Simulation summary

## InGaS2 in P-6m2, -0.75% uniaxial strain along [1-100]
HSE06@PBE results
calculated smallest direct gap: 1.866 eV

## CeMg in No. 221, [001] axis strained uniaxially by +1.6%
PET-OMat-S (machine-learned potential) results
remark: without LO-TO splitting
highest zone-center phonon: 216 cm-1

## rutile SnO2 in P42/mnm, +1.5% uniaxial strain along [001]
PBEsol results
energy relative to the unstrained cell: 2.398 meV/atom
uniaxial stress, positive in tension: 4.290 GPa

## CdZnGa4O8 in F-43m, on the lattice of CdZnIn4O8
PBEsol results
shear modulus (Hill average): 26.89 GPa
Young's modulus (Hill average): 70.46 GPa
elastic constant C11: 75.77 GPa
elastic constant C12: 54.96 GPa
elastic constant C44: 49.69 GPa

## P₂Sr in No. 139
PET-OMAD-S (machine-learned potential) results
lowest optical phonon at the zone centre (negative if imaginary): 175.3 cm⁻¹

## orthorhombic Cu₂GeSe₃ in No. 44
r²SCAN results
lattice constant a: 3.986 Å
lattice constant b: 11.73 Å
lattice constant c: 5.541 Å
density: 5.600 g/cm³
mean distance to the nearest neighbour: 2.386 Å
shortest distance from Se to its first shell of neighbours: 2.375 Å
measured: a = 5.589, c = 5.485 Å (298 K, on the paper's own axes), density 5.57 g/cm³

## Li₂O₂Pt in No. 71
PBEsol results
density: 7.713 g/cm³
mean distance to the nearest neighbour: 1.952 Å
lattice constant a: 3.074 Å
lattice constant b: 3.801 Å
lattice constant c: 8.878 Å
mean distance from the Pt site to its 4 nearest neighbours: 2.035 Å

## GeSiW in No. 99
MACE-MPA-0 (machine-learned potential) results
elastic constant C44: 148.5 GPa
Poisson's ratio (Hill average): 0.218
longitudinal speed of sound in a polycrystal: 6.275 km/s
transverse speed of sound in a polycrystal: 3.770 km/s
elastic Debye temperature: 510.6 K